First-principles data

| formula | space group | case | functional | result |
|---|---|---|---|---|
| Mn5Si3-type Y5Si3 | - | uniaxial ε_[0001] = -1.5%, ε⊥ = 0 | r²SCAN | average nearest-neighbour interatomic distance 2.939 Å; minimum first-shell distance around Y 2.905 Å; distance from yttrium to the furthest atom in its first coordination sphere 3.765 Å |
| RuPdAl2 | P4/mmm | on the lattice of RuNiAl2 | LDA | average nearest-neighbour interatomic distance 2.498 Å; Pd-site bond length averaged over the 14 nearest neighbours 2.706 Å |
| tantalum niobium phosphide (TaNb2P3) | Fdd2, No. 43 | strained +4.5% in shear between [010] and [001] | r²SCAN | average nearest-neighbour interatomic distance 2.509 Å; minimum first-shell distance around P 2.508 Å; distance from phosphorus to the furthest atom in its first coordination sphere 2.564 Å |
| NbSnSe4 | - | sheet, on the lattice of VSnSe4 | PBEsol | average nearest-neighbour interatomic distance 2.598 Å; z_max − z_min of the atomic positions 3.235 Å; Nb-site bond length averaged over the 6 nearest neighbours 2.581 Å |